- bare bixbyite In2O3(111), top In atom (originally bonded to 5 O) carrying 3 SCH3 (the surface has 3 H on its O atoms), 1.78 nm² cell: r2SCAN+rVV10 (remark: a state may be metastable) Bader charge of the In atom 1.61 e, total Bader charge of the ligands -1.33 e, outward displacement of the In atom 1.55 Å, length of the In atom's shortest bond to the surface 2.10 Å, number of the In atom's remaining bonds to the surface 2